Compound  Symmetry  Case  Theory  Result
Fe15Co  Pm-3m  +2% uniaxial strain along [001], other dimensions held  PBEsol  magnetic moment per atom 2.3 μ_B/atom
InBN$_{2}$  P$\bar{6}$m2  -  LDA  lowest zone-center optical phonon frequency (negative if imaginary) -298.3 cm-1
Li4Ti2PbSiO10  P-4m2  on the lattice of Li4Ti2SiGeO10  WC  harmonic average of the effective mass of holes over crystal directions 1.504 m_0
Na$_{2}$TaNbO$_{6}$  C2  -  PBE  ⟨d$_{NN}$⟩ (Na site, 4-fold coordination) 2.355 Å
gamma-P3N5  Imm2  -2.4% biaxial strain in the (001) plane  LDA  CBM effective mass 1.07 m_0
Nb$_{2}$Se$_{5}$  I4/mmm  -  LDA  mean atomic volume 38 Å^3/atom
HgZn$_{2}$S$_{3}$  P3m1  -  r²SCAN  mean atomic volume 22 Å^3/atom
WMoS$_{3}$Se  P3m1  +4.5% [1$\bar{1}$00]/[11$\bar{2}$0] shear strain  GFN1-xTB (tight binding)  calculated smallest direct gap 1.587 eV
AuAg$_{3}$  R$\bar{3}$m  -  WC  N(E) within ~0.2 eV of E$_{F}$ 0.267 states/eV per atom; ⟨v$_{F}$⟩ 13.33 10⁵ m/s
Sc$_{2}$NF$_{2}$Br  P$\bar{6}$m2  -  PET-MAD-S 1.6 (machine-learned potential)  formation energy per atom -2.8 eV atom⁻¹
HoNi3Ga7  R-3c  -  PBE  mean atomic volume 16 Å^3/atom
GeTi$_{3}$O$_{8}$  P312  -  PBEsol  mean atomic volume 23 Å^3/atom
Ba$_{2}$ZrSnO$_{6}$  P4/mmm  -  LDA  B$_{0}$ 167 GPa
rock-salt barium sulfide  -  -  GLLB-SC  harmonic average of the effective mass of holes over crystal directions 0.699 m_0
PtNi$_{3}$SiGe$_{3}$  Pm  -  PBEsol  formation energy per atom -0.4 eV atom⁻¹
PbGeSSe  Pmn2$_{1}$  +4.5% [001]/[100] shear strain  RPBE  harmonic average of the effective mass of holes over crystal directions 0.464 m_0